DFT results

According to r2SCAN, Pt₄CsSi₄ in I422, no. 97 has a D_calc of 10.03 g cm⁻³, a formation energy with respect to competing phases of 11 meV/atom, an E_coh of 5.33 eV/atom and a total DOS at the Fermi energy of 0.14 per eV per atom.
According to r²SCAN+U, VLi₂O₃ in Imm2, no. 44 has a D_calc of 3.67 g cm⁻³.
At the r²SCAN+rVV10 level, PdBeLiBr₅ in C2/m, no. 12 shows a D_calc of 4.41 g cm⁻³, a formation energy with respect to competing phases of 33 meV/atom and an E_coh of 3.15 eV/atom.
According to r2SCAN, KCO₂F in P1, no. 1 has a D_calc of 2.12 g cm⁻³ and an E_coh of 4.93 eV/atom.
At the r²SCAN+rVV10 level, Sn₄CdTe₅ in R-3m, no. 166 shows a D_calc of 6.59 g cm⁻³, an E_coh of 3.08 eV/atom and a total DOS at the Fermi energy of 0.012 per eV per atom.
At the r2SCAN level, Pb₂CaBr₆ in P-62m, no. 189 shows a D_calc of 6.02 g cm⁻³, a formation energy with respect to competing phases of 51 meV/atom and an E_coh of 3.17 eV/atom.
At the r²SCAN+rVV10 level, BaCuS2 in P4/nmm shows a D_calc of 4.94 g cm⁻³, a formation energy with respect to competing phases of -20 meV/atom, an E_coh of 4.52 eV/atom and a total DOS at the Fermi energy of 0.41 per eV per atom.
Experiment gives KIO3 (P1) a density of 3.89 g/cm³ (298 K). According to r2SCAN, rhombohedral KIO₃ has a D_calc of 3.98 g cm⁻³, a formation energy with respect to competing phases of 8 meV/atom and an E_coh of 3.11 eV/atom.
According to r2SCAN, Pt3Ga7 in Im-3m has a D_calc of 10.47 g cm⁻³, a formation energy with respect to competing phases of 8 meV/atom, an E_coh of 4.25 eV/atom and a total DOS at the Fermi energy of 0.23 per eV per atom.
According to PBE, Ti2TaRu in Fm-3m has a D_calc of 9.87 g cm⁻³, a formation energy with respect to competing phases of 177 meV/atom, an E_coh of 6.56 eV/atom and a total DOS at the Fermi energy of 1.39 per eV per atom.
In experiments on BiPbO2Cl (Cmcm), the density is 8.24 g/cm³ (perite, X-ray cell). At the r2SCAN level, perite (BiPbO₂Cl) shows a D_calc of 8.14 g cm⁻³, a formation energy with respect to competing phases of -68 meV/atom and an E_coh of 3.85 eV/atom.
According to r²SCAN+rVV10, Ge₃SiAs₄Se₄ in Pnn2, no. 34 has a D_calc of 4.69 g cm⁻³, a formation energy with respect to competing phases of 11 meV/atom and an E_coh of 3.57 eV/atom.